Crystal & Space group & System & Method & Remark & γ$_{surf}$ [J/m^2] \\
\hline
LaNiGeN(100) & P4/nmm & 3.8 Å thick & DFT (LDA) & doubtful: it includes the strain energy of another functional's geometry & 1.28 \\
ErV$_{2}$Ga$_{4}$(100) & I4/mmm & 9.8 Å thick & DFT-PBEsol & - & 1.80 \\
Sc$_{2}$AsS(11$\bar{2}$0) & R$\bar{3}$m & 9.3 Å thick & MS1 & doubtful: it includes the strain energy of another functional's geometry & 1.17 \\
SrMnZrN$_{3}$(001) & P2$_{1}$/m & 14.6 Å thick & vdW-DF2 & doubtful: it includes the strain energy of another functional's geometry & 1.32 \\
RhBi$_{2}$(001) & P2$_{1}$/c & 6.2 Å thick & MACE-MPA-0 (machine-learned potential) & - & 0.19 \\
Li$_{2}$BaSrSb$_{2}$(11$\bar{2}$0) & P$\bar{3}$m1 & 9.7 Å thick & PET-MAD-S 1.6+D3(BJ) (machine-learned potential) & - & 0.77 \\
Ti$_{3}$CN$_{2}$(100) & P4/nmm & 4.5 Å thick & HSE12s & doubtful: it includes the strain energy of another functional's geometry & 3.60 \\
TiVCrMn(110) & F$\bar{4}$3m & 8.2 Å thick & DFT (r2SCAN) & - & 2.86 \\
La$_{2}$NiGa$_{6}$(111) & Fm$\bar{3}$m & 15.3 Å thick & DFT (r2SCAN) & - & 1.16 \\
CsAsF4 & C2 & (100) surface, 11.4 Å film & DFT (r2SCAN) & - & 0.10 \\
PdZn$_{5}$(010) & Amm2 & 5.6 Å thick & MACE-MPA-0 (machine-learned potential) & - & 0.78 \\
Ba$_{2}$InPbP(010) & P2$_{1}$/m & 7.1 Å thick & DFT (r2SCAN) & - & 0.65 \\